According to DFT (PBEsol), NaSbF6 (Fm-3m) (+1.5% uniaxial strain along [111]) has a strain energy Es of -0.031 meV atom⁻¹ and a uniaxial stress (tension positive) of 0.096 GPa.